Computed values

According to rev-vdW-DF2, TiP-type zirconium monoarsenide (P63/mmc, no. 194) (+1.8% shear strain between [11-20] and [0001]) has a density of states within about 0.2 eV of the Fermi level of 0.321 states/eV per atom, an energy relative to the unstrained cell of 2.377 meV/atom and a shear stress of 2.078 GPa.

At the LDA level, CaCuMnGe2 (I-4m2) shows a density of states within about 0.2 eV of the Fermi level of 0.635 states/eV per atom, a spin polarisation near the Fermi level of -1.61 % and a largest spin moment on one atom of 2.252 μB.

According to r2SCAN-L, beta-zirconium monosilicide has a density of states within about 0.2 eV of the Fermi level of 0.283 states/eV per atom and a mean Fermi velocity of 4.845 10⁵ m/s.

According to MGGAC, Cu2FePd (P4mm, no. 99) (-1% uniaxial strain along [100]) has a density of states within about 0.2 eV of the Fermi level of 0.510 states/eV per atom, a mean Fermi velocity of 4.909 10⁵ m/s, a spin polarisation near the Fermi level of -43.24 % and a largest spin moment on one atom of 3.184 μB.

According to HISS, W8Hg (I4/mmm) (+2.4% uniaxial strain along [001]) has a density of states within about 0.2 eV of the Fermi level of 0.523 states/eV per atom, an energy relative to the unstrained cell of 10.68 meV/atom and a uniaxial stress, positive in tension of 8.889 GPa.

At the optPBE-vdW level, AsGe5Nb3 (C2, no. 5) shows a density of states within about 0.2 eV of the Fermi level of 0.375 states/eV per atom.

At the AM05 level, AsLaSb (P-6m2, no. 187) shows a density of states within about 0.2 eV of the Fermi level of 0.622 states/eV per atom.

At the SCAN+rVV10 level, TaW5Ti2 (I4/mmm) shows a density of states within about 0.2 eV of the Fermi level of 1.010 states/eV per atom.

At the r2SCAN+D3(BJ) level, AuCd-type NbPt (-1.6% uniaxial strain along [001]) shows a density of states within about 0.2 eV of the Fermi level of 0.786 states/eV per atom, a mean Fermi velocity of 4.419 10⁵ m/s, an energy relative to the unstrained cell of 4.387 meV/atom and a uniaxial stress, positive in tension of -5.692 GPa.

According to r2SCAN+rVV10, TaS2 (tantalum disulfide) (R-3m, no. 166) has a density of states within about 0.2 eV of the Fermi level of 0.505 states/eV per atom and a mean Fermi velocity of 5.306 10⁵ m/s.

According to HSE06, AuNVZr2 (P4/mmm, no. 123) has a density of states within about 0.2 eV of the Fermi level of 0.437 states/eV per atom.

At the r2SCAN level, ScPt (Cmcm) shows a density of states within about 0.2 eV of the Fermi level of 0.711 states/eV per atom, a mean Fermi velocity of 4.124 10⁵ m/s, a Drude plasma energy (mean over directions) of 4.951 eV and a resistivity times mean free path, ρλ (mean over directions) of 10.50 10⁻¹⁶ Ω m².

According to WC, CHf4N (I-4m2, no. 119) has a density of states within about 0.2 eV of the Fermi level of 0.397 states/eV per atom.

At the MS1 level, NiGe (nickel germanide) (P213, no. 198) (remark: doubtful: the average over energy may be far from the value at the Fermi level itself, and can even change the other way) shows a density of states within about 0.2 eV of the Fermi level of 0.396 states/eV per atom.

According to mBEEF, Co2CuMg3 (Cmmm, no. 65) has a density of states within about 0.2 eV of the Fermi level of 0.396 states/eV per atom.

At the HSE12 level, AlIr2SiSr2 (P4mm, no. 99) (-4.5% biaxial strain in the (001) plane) shows a density of states within about 0.2 eV of the Fermi level of 0.526 states/eV per atom.